Computed values

| compound | system | functional | remark | result |
|---|---|---|---|---|
| amorphous mixed oxide of indium, gallium and zinc in the atomic proportions 1:1:2 | Ga atom (bonded to 4 O; 3.42 Å from the defect) at an O vacancy (charge +2; the missing O was bonded to 2 In and 2 Zn; nearest metals Zn at 2.0 Å, In at 2.4 Å, In at 2.4 Å, Zn at 3.0 Å and Ga at 3.4 Å) | r²SCAN | such values missed their lab check; a learned potential made the glass; includes a lasting rearrangement of the glass | ⁷¹Ga NMR quadrupolar coupling parameter C_Q -12.2 MHz; asymmetry parameter of the nuclear quadrupole interaction 0.84 |
| InGaZnO$_{4}$ (amorphous, quench rate = 3 K/ps) | Ga atom (bonded to 5 O; 3.06 Å from the defect) at an O vacancy holding one H (charge -1; as H on metal; the missing O was bonded to 1 In, 1 Ga and 2 Zn; nearest metals Zn at 1.6 Å, Zn at 1.9 Å, Ga at 2.2 Å, In at 2.6 Å and Ga at 3.0 Å) | LAK on r2SCAN geometries | such values missed their lab check; a learned potential made the glass; metals trap two of the electrons, and in HSE06 such forms are almost never as stable as charge +1; the sign means little, as η is near 1 | ⁷¹Ga NMR quadrupolar coupling parameter C_Q -8.3 MHz |
| amorphous In-Ga-Zn oxide (In:Ga:Zn = 2:3:1) | Ga atom (bonded to 4 O; 3.70 Å from the defect) at interstitial H (charge +1; as a hydroxyl; nearest metals Ga at 2.6 Å, Zn at 2.6 Å, Ga at 2.6 Å, Ga at 2.9 Å and Ga at 3.3 Å) | LAK on r2SCAN geometries | such values missed their lab check; a learned potential made the glass | ⁷¹Ga NMR quadrupolar coupling parameter C_Q -8.7 MHz |
| amorphous In-Ga-Zn oxide (In:Ga:Zn = 4:2:3) | Ga atom (bonded to 4 O; 2.84 Å from the defect) at interstitial H (charge -1; as H on metal; nearest metals In at 1.9 Å, In at 1.9 Å, Ga at 2.8 Å, Ga at 2.9 Å and In at 3.2 Å) | r²SCAN | such values missed their lab check; a learned potential made the glass; usually not the lowest form at this charge | ⁷¹Ga NMR quadrupolar coupling parameter C_Q -17.6 MHz; asymmetry parameter of the nuclear quadrupole interaction 0.62 |
| amorphous In-Ga-Zn oxide (In:Ga:Zn = 1:3:2) | Ga atom (bonded to 4 O at 1.82 to 1.89 Å) (the higher in coupling of 2 such), defect-free, quenched sample 2 | r²SCAN | such values missed their lab check; a learned potential made the glass | ⁷¹Ga NMR quadrupolar coupling parameter C_Q 12.4 MHz; asymmetry parameter of the nuclear quadrupole interaction 0.22 |
| amorphous Ga2O3 | Ga atom (bonded to 5 O; 3.00 Å from the defect) at interstitial H (charge -1; as a hydroxyl; nearest metals Ga at 2.5 Å, Ga at 2.5 Å, Ga at 2.8 Å, Ga at 3.0 Å and Ga at 3.0 Å) | r²SCAN | such values missed their lab check; a learned potential made the glass; metals trap two of the electrons, and in HSE06 such forms are almost never as stable as charge +1; includes a lasting rearrangement of the glass | ⁷¹Ga NMR quadrupolar coupling parameter C_Q 12.8 MHz; asymmetry parameter of the nuclear quadrupole interaction 0.14 |
| amorphous Ga-Zn oxide (Ga:Zn = 5:1) | Ga atom (bonded to 5 O; 2.56 Å from the defect) at interstitial H (charge +1; as a hydroxyl; nearest metals Ga at 2.4 Å, Ga at 2.6 Å, Ga at 2.6 Å, Ga at 2.8 Å and Ga at 3.4 Å) | LAK on r2SCAN geometries | such values missed their lab check; a learned potential made the glass; includes a lasting rearrangement of the glass; the sign means little, as η is near 1 | ⁷¹Ga NMR quadrupolar coupling parameter C_Q -18.3 MHz |
| amorphous In-Ga-O with In:Ga = 1:5 | Ga atom (bonded to 5 O; 3.52 Å from the defect) at interstitial H (charge +1; as a hydroxyl; nearest metals In at 2.4 Å, Ga at 2.5 Å, In at 2.6 Å, Ga at 3.0 Å and Ga at 3.4 Å) | HSE06 on r2SCAN geometries | such values missed their lab check; a learned potential made the glass | ⁷¹Ga NMR quadrupolar coupling parameter C_Q -13.0 MHz |
| amorphous Ga-Zn-O with Ga:Zn = 1:2 | Ga atom (bonded to 4 O; to 5 O without the defect; 3.38 Å from the defect) at an O vacancy holding two H (charge 0; as two H on metals; the missing O was bonded to 2 Ga and 1 Zn; nearest metals Ga at 1.8 Å, Zn at 2.0 Å, Zn at 2.5 Å, Zn at 2.6 Å and Zn at 3.5 Å) | HSE06 on r2SCAN geometries | such values missed their lab check; a learned potential made the glass; includes a lasting rearrangement of the glass | ⁷¹Ga NMR quadrupolar coupling parameter C_Q -6.6 MHz |
| amorphous In-Ga-O with In:Ga = 3:1 | Ga atom (bonded to 4 O; 3.66 Å from the defect) at interstitial H (charge -1; as a hydroxyl; nearest metals In at 2.6 Å, In at 2.6 Å, In at 3.2 Å, Ga at 3.2 Å and In at 3.3 Å) | r²SCAN | such values missed their lab check; a learned potential made the glass; it may ionize in a larger cell; metals trap two of the electrons, and in HSE06 such forms are almost never as stable as charge +1 | ⁷¹Ga NMR quadrupolar coupling parameter C_Q -14.5 MHz; asymmetry parameter of the nuclear quadrupole interaction 0.76 |
| amorphous In-Ga-Zn oxide (In:Ga:Zn = 1:2:1) | Ga atom (bonded to 4 O; 3.89 Å from the defect) at an O vacancy (charge 0; the missing O was bonded to 2 Ga and 1 Zn; nearest metals Zn at 1.6 Å, Ga at 1.6 Å, Ga at 1.6 Å, Ga at 3.1 Å and Ga at 3.3 Å) | HSE06 on r2SCAN geometries | such values missed their lab check; a learned potential made the glass; the sign means little, as η is near 1 | ⁷¹Ga NMR quadrupolar coupling parameter C_Q 12.8 MHz |
| amorphous mixed oxide of indium, gallium and zinc in the atomic proportions 1:3:6 | Ga atom (bonded to 4 O; 3.17 Å from the defect) at an O vacancy (charge +2; the missing O was bonded to 1 In and 2 Zn; nearest metals In at 2.3 Å, Zn at 2.6 Å, Zn at 2.9 Å, Zn at 2.9 Å and Zn at 3.1 Å) | HSE06 on r2SCAN geometries | such values missed their lab check; a learned potential made the glass | ⁷¹Ga NMR quadrupolar coupling parameter C_Q -15.6 MHz |
| amorphous In-Ga oxide (In:Ga = 1:2) | Ga atom (bonded to 4 O at 1.81 to 1.88 Å) (the lower in coupling of 2 such), defect-free, quenched sample 1 | r²SCAN | such values missed their lab check; a learned potential made the glass | ⁷¹Ga NMR quadrupolar coupling parameter C_Q -12.7 MHz; asymmetry parameter of the nuclear quadrupole interaction 0.59 |
| amorphous mixed oxide of indium, gallium and zinc in the atomic proportions 2:2:1 | Ga atom (bonded to 5 O; 2.38 Å from the defect) at interstitial H (charge -1; as a hydroxyl; nearest metals Ga at 2.4 Å, Zn at 2.6 Å, Zn at 2.6 Å, In at 2.8 Å and Ga at 2.9 Å) | HSE06 on r2SCAN geometries | such values missed their lab check; a learned potential made the glass; it may ionize in a larger cell; metals trap two of the electrons, and in HSE06 such forms are almost never as stable as charge +1 | ⁷¹Ga NMR quadrupolar coupling parameter C_Q 17.6 MHz |
| amorphous mixed oxide of indium, gallium and zinc in the atomic proportions 4:1:1 | Ga atom (neighbours O at 1.89, 1.96, 1.96 and 1.99 Å; H at 1.62 Å; nearest metal In at 3.21 Å; 1.62 Å from the defect) at an O vacancy holding two H (charge 0; as two H on metals; the missing O was bonded to 3 In and 1 Ga; nearest metals In at 2.2 Å, In at 2.2 Å, In at 2.2 Å, Ga at 2.3 Å and In at 3.1 Å) | LAK on r2SCAN geometries | such values missed their lab check; a learned potential made the glass | ⁷¹Ga NMR quadrupolar coupling parameter C_Q -20.2 MHz; asymmetry parameter of the nuclear quadrupole interaction 0.30 |